Simulation summary

1. HfMoTiN<sub>3</sub> (No. 44): SevenNet-0 (machine-learned potential) (remark: without LO-TO splitting) highest optical phonon frequency at Γ 473 cm⁻¹
2. PbFCl (No. 194), -1% axial strain in the [0001] direction: PBE (remark: without LO-TO splitting) highest optical phonon frequency at Γ 237 cm⁻¹
3. AlBN<sub>2</sub> (No. 156), sheared by +2.25% between the [1-100] and [11-20] axes: PBE (remark: without LO-TO splitting) highest optical phonon frequency at Γ 1004 cm⁻¹
4. ordered Hg<sub>0.8</sub>Zn<sub>0.2</sub>Te (No. 119): Stillinger-Weber (force field) (remark: without LO-TO splitting) highest optical phonon frequency at Γ 256 cm⁻¹
5. Au<sub>3</sub>Cd (No. 225): PBEsol (remark: without LO-TO splitting) highest optical phonon frequency at Γ 136 cm⁻¹
6. NaIO<sub>2</sub>F<sub>2</sub> (No. 63), (010) in-plane biaxial strain of +2.4%, no out-of-plane cell relaxation: PBEsol (remark: without LO-TO splitting) highest optical phonon frequency at Γ 831 cm⁻¹
7. GeSSe (No. 156): PBE+D3(BJ) (remark: without LO-TO splitting) highest optical phonon frequency at Γ 348 cm⁻¹
8. Zn6HgTe7 (R3m): PET-OMAD-S (machine-learned potential) (remark: without LO-TO splitting) highest optical phonon frequency at Γ 198 cm⁻¹